DFT results

Q: What does r²SCAN+rVV10//rev-vdW-DF2 give for AlHI on the mixed aluminum/nickel-terminated NiAl (110) surface (remark: the same calculation in rev-vdW-DF2 missed its lab check)?
A: The E_f relative to Al(s) and HI(g) is -2.34 eV.

Q: What does r²SCAN+rVV10 give for a top Zr atom (originally bonded to 6 F) carrying 1 Br (the surface has 1 F fewer) on beta-ZrF4 (-111) (1.80 nm² cell)?
A: The atomic charge of Zr from Bader analysis is 2.76 e, the outward relaxation of the Zr atom is 0.01 Å, the length of the shortest bond between Zr and a surface atom is 1.99 Å and the number of remaining Zr–surface bonds is 5.

Q: What does rev-vdW-DF2 give for MoI2* dissociation to MoI* + I* over the hexagonal MoSi2(10-11) surface with Si termination (remark: the surface itself rearranges)?
A: The Mo-I bond length in the transition state (breaking bond) is 3.02 Å, the abs(ν_imag) at the TS, rigid slab is 16 cm-1, the q_Bader(ads) at the TS is -0.23 e and the ΔZPE‡ (forward) is -0.01 eV.

Task: estimate the harmonic transition-state theory on RPBE//rev-vdW-DF2 result for the reaction SiF* → F* + Si* on Mo(111).
Answer: log10(kf/s⁻¹) at 200 °C 10.2, log10(kf/s⁻¹) at 300 °C 10.5, log10(kf/s⁻¹) at 400 °C 10.8 and log₁₀(k_−1/s⁻¹), reverse step, per site with θ = 1 for each reacting adsorbate, T = 300 °C 6.2

Task: estimate the r²SCAN+rVV10 result for a free-standing (101) film of 5 cation layers cut from tetragonal (P42/nmc) HfO2 (indexed on a 3.6 × 3.6 × 5.2 Å cell, with 1 × (O replaced by 2 Cl) on each face per 45 Å² cell) (remark: not checked against measurements).
Answer: surface relaxation of the metal-layer spacing d_1,2 compared with the bulk crystal (first layer outermost, mean of both surfaces) 0.2 % and surface relaxation of the metal-layer spacing d_2,3 compared with the bulk crystal (first layer outermost, mean of both surfaces) 0.1 %

Q: What does ωB97X-D3(BJ) give for gaseous RhOF2 (name: difluorooxorhodium)?
A: The harmonic normal-mode frequency no. 1 of 6 counted from the lowest is 146 cm-1, the harmonic normal-mode frequency no. 2 of 6 counted from the lowest is 160 cm-1, the harmonic normal-mode frequency no. 3 of 6 counted from the lowest is 215 cm-1, the harmonic normal-mode frequency no. 4 of 6 counted from the lowest is 642 cm-1, the harmonic normal-mode frequency no. 5 of 6 counted from the lowest is 651 cm-1 and the harmonic normal-mode frequency no. 6 of 6 counted from the lowest is 1095 cm-1.

Task: estimate the r²SCAN+rVV10 result for one H2O molecule in non-crystalline InGaZnO4 (at one cell's lowest site, centred 2.33 Å from the nearest atom of the undisturbed glass, closest contact H to O 1.48 Å, at rest) (remark: a learned potential made the glass; bonds of the glass change; for the intact gas, which may also react with the glass).
Answer: harmonic vibrational frequency of the guest's highest mode with the glass atoms frozen 3140 cm-1, 2nd highest harmonic normal-mode frequency of the gas species with the glass network fixed 2330 cm-1, 3rd highest harmonic frequency of the guest (host atoms fixed) 1680 cm-1, harmonic vibrational frequency of the guest's 4th highest mode with the glass atoms frozen 1120 cm-1, harmonic vibrational frequency of the guest's 5th highest mode with the glass atoms frozen 950 cm-1 and harmonic vibrational frequency of the guest's 6th highest mode with the glass atoms frozen 790 cm-1

Task: estimate the RPBE on r²SCAN geometries result for the recoil ejection of SiCl from the surface of pristine Si(100) in the p(2×2) buckled-dimer reconstruction after an uptake of 3.4 Cl atoms nm⁻² (kick along the outward normal to the group SiCl as a whole, which has 3 Si-Si bonds to the surface and whose Si lies 1.94 Å below the highest atom, 1.18 nm² cell at 0 K) (remark: the same calculation in r2SCAN missed its lab check on differences between elements' cohesive energies).
Answer: neutral SiCl removal energy at frozen geometry 5.18 eV

Task: estimate the ωB97M(2)//PBE0-D3(BJ) result for the gas-phase reaction [ZnCl(OiPr)]2 → 2 ZnCl(OiPr) (remark: not checked against measurements).
Answer: dissociation enthalpy (T = 298 K) 193.1 kJ/mol

Task: estimate the r²SCAN+rVV10 result for an unsupported (211) nanosheet comprising 2 cationic layers of antipolar Pbca-Hf0.5Zr0.5O2 (indexed on a 10.0 × 5.2 × 5.1 Å cell, Hf and Zr in alternate planes, bare) (remark: this method missed its lab check; it may have no barrier to the lower form; only metastable).
Answer: (d_1,2 − d_bulk)/d_bulk for cation planes numbered from the face with higher E_vac 0.5 %

Task: estimate the ωB97M-V//ωB97X-D3(BJ) result for the dissociation of NbF5(PH3) into NbF4(PH3) and F in the gas phase (remark: not checked against measurements).
Answer: bond dissociation energy at 0 K 5.23 eV

Task: estimate the RPBE//rev-vdW-DF2 result for *CH3N(CH3)CH2CHN(CH2)CH3 → *CH3N(CH3)CH2CN(CH2)CH3 + *H on NiSi2(111) (Si-terminated) (remark: not checked against measurements).
Answer: ΔrE for separately adsorbed species 0.17 eV

Q: What does r2SCAN give for wurtzite Al0.83Sc0.17N with In on 12.5% of the cation sites (stress-free, one quasi-random Al34Sc8In6N48 cell, single domain) (remark: the same calculation in r2SCAN+rVV10 missed its lab check)?
A: The piezoelectric tensor component d33 is 9.4 pm/V, the piezoelectric tensor component d31 is -3.8 pm/V, the piezoelectric tensor component d15 is -3.2 pm/V and the d33,f (clamped film, along c) is 6.16 pm/V.

Task: estimate the RPBE result for MeSH adsorbed on bare NiSi(010), in the setting Pnma, whose b is the shortest axis (coverage 0.89 per nm², intact) (remark: the thin slab distorts; the surface is metastable, as it has a lower form; at best metastable, as a reacted form is lower in r2SCAN+rVV10).
Answer: length of the shortest adsorbate-to-surface S-Ni bond 2.33 Å

Q: What does LC-ωPBE-D3(BJ)/SMD//B3LYP-D4 give for the wet-etch step in which HF and H3O⁺ in water jointly break the Al-O bond of the Al2O3 cluster model AlF2(H2O)-OAl(OH)2(H2O) (3 further explicit waters, etchant at 1 mol/L, its parts already together, a path on which the metal first binds the new group) (remark: this method missed its lab check; the change with temperature is unreliable; the metal has fewer neighbors than in many solids, so may react far more easily than its film; the metal may hold too few waters; ωB97M-V's barriers on metals are below measured ones; forms with a further bridge, which can be much lower, were left out)?
A: The lg(k/s⁻¹) per bond from Eyring theory at 80 °C and c(preassociated etchant) = 1 mol/L is 6.8.

Q: What does HSE06 on r²SCAN geometries give for an In atom (bonded to 6 O; 3.03 Å from the defect) at interstitial H (charge -1; as H on metal; nearest metals In at 1.9 Å, In at 1.9 Å, In at 2.1 Å, In at 3.0 Å and In at 3.2 Å) in amorphous In-Zn oxide (In:Zn = 5:1) (remark: such values missed their lab check, which had only other elements; a learned potential made the glass; usually not the lowest form at this charge; the sign means little, as η is near 1)?
A: The C_Q(¹¹⁵In) is -195 MHz.

Q: What does r²SCAN+rVV10 give for CH4 on unpassivated, bare Ta(110) (coverage 0.81 per nm², intact) (remark: this method missed its lab check)?
A: The energy of adsorption, negative when adsorption is favorable is -0.13 eV.

Task: estimate the r2SCAN result for a P(Si) center in TiSi2 (titanium silicide) (Cmcm) (the 4c Si site whose nearest neighbor is Si at 2.38 Å).
Answer: Ω_rel (supercell size: 216 sites) -1.1 Å³, shortest defect–Si distance 2.36 Å, off-center displacement of the P defect atom 0.12 Å and Q_Bader(P), defect atom -1.48 e

Q: What does B3LYP-D4/C-PCM give for the first transition state in the aqueous oxidation of the Ge-Si bond of Ge(GeH3)2(OH)-SiH3 (a cluster model of SiGe) by H2O2 (3 further explicit waters, etchant at 1 mol/L, multistep oxidation; at this point: Si-O forms and 2 H transfers)?
A: The d(Ge–Si) for the bond to the leaving group is 2.405 Å and the magnitude of the imaginary frequency ν‡ is 609 cm-1.

Q: What does LAK on r²SCAN geometries give for an H atom (neighbours In at 1.75 Å (which has 4 O); nearest O at 2.45 and 2.70 Å) at interstitial H (charge -1; as H on metal; nearest metals In at 1.7 Å, Ga at 2.5 Å, Ga at 2.6 Å, Zn at 3.2 Å and Ga at 3.3 Å) in non-crystalline In–Ga–Zn oxide with [In]:[Ga]:[Zn] = 2:2:1 (remark: such values missed their lab check, which had only other elements; a learned potential made the glass; usually not the lowest form at this charge; includes a lasting rearrangement of the glass)?
A: The ²H quadrupolar coupling constant (C_Q) is 0.064 MHz and the quadrupole asymmetry parameter η is 0.10.

Task: estimate the rev-vdW-DF2//r²SCAN+rVV10 result for the reaction Ge2H6(g) + H* → GeH3* + GeH4(g) (exchange with a surface group; the molecule's Ge atom gives one of its own H atoms to the leaving group, and takes the surface's) at a surface Ge atom on H-passivated Ge(111) (1.25 nm² cell) (remark: not checked against measurements).
Answer: adsorption energy before reaction, E(adsorbed) − E(separated) -0.21 eV, reaction energy from separated reactants to separated products -0.30 eV, product-complex energy relative to the separated reactants (products adsorbed, not yet desorbed) -0.43 eV and desorption energy of the gaseous product 0.12 eV

Task: estimate the r²SCAN+rVV10 result for ZrO2, tetragonal, S.G. P42/nmc, 6.25% of cation sites occupied by Ti (clamped to the polar phase's (001) plane at +1% biaxial strain, in its own lowest orientation, one quasi-random Zr30Ti2O64 cell) (remark: the tetragonal cell is distorted, and is tetragonal only on average).
Answer: mean net Bader charge of Ti 2.34 e, mean net Bader charge of Zr 2.69 e and mean net Bader charge of O -1.34 e

Task: estimate the optB88-vdW//r²SCAN+rVV10 result for the reaction Ta(NMe2)5 → Ta(NMe2)4* + NMe2* (Ta(NMe2)5 = pentakis(dimethylamido)tantalum) at a full inhibitor layer of bis(dimethylamino)dimethylsilane (bound by SiMe2(NMe2)2 → SiC4H12N* + C2H6N*; 1.3 per nm²), less one molecule per cell, on bare W(110) (1.48 nm² cell) (remark: not checked against measurements; its electronic state is in doubt).
Answer: activation energy Ea referenced to the adsorbed state 1.29 eV

Task: estimate the HSE06 on r²SCAN geometries (VASP) result for germanium occupying the carbon site at a fault with the (4,1) stacking sequence on the (0001) plane of SiC (P63mc) (4H polytype, Zhdanov numbers counted towards the Si face, charge 0, relative to its hexagonal site in the bulk) (remark: not checked against measurements).
Answer: site energy E_site in cubic (ABC) stacking at a distance of 0.3 Å from the central plane of the fault in the anion-face direction 0.015 eV, relative energy of the site with local cubic stacking 2.2 Å from the fault midplane on the cation-face side -0.002 eV and relative energy of the site with local hexagonal stacking 4.7 Å from the fault midplane on the cation-face side -0.012 eV